Simulation summary

Compound; Space group; Functional; Result
K3MnCr2Se6; C2/m; r2SCAN; "resistivity × MFP, worst axis 261 ×10⁻¹⁶ Ω m²; degree of transport spin polarisation 100 %"
Sr2Pd3P3; Immm; r2SCAN; resistivity × MFP, worst axis 67.5 ×10⁻¹⁶ Ω m²
YSc2Au6; C2/m; r2SCAN; resistivity × MFP, worst axis 22.7 ×10⁻¹⁶ Ω m²
Cr2MnCo; P4mm; r2SCAN; "resistivity × MFP, worst axis 40.0 ×10⁻¹⁶ Ω m²; degree of transport spin polarisation -15 %"
ScRhPdGa; I-4m2; r2SCAN; resistivity × MFP, worst axis 46.0 ×10⁻¹⁶ Ω m²
Sr3Ga4Ge2; C2/m; r2SCAN; resistivity × MFP, worst axis 40.6 ×10⁻¹⁶ Ω m²
BaAgZn; P6_3/mmc; r2SCAN; resistivity × MFP, worst axis 17.9 ×10⁻¹⁶ Ω m²
HfV4Mn5; P4/mmm; r2SCAN; "resistivity × MFP, worst axis 38.2 ×10⁻¹⁶ Ω m²; degree of transport spin polarisation 51 %"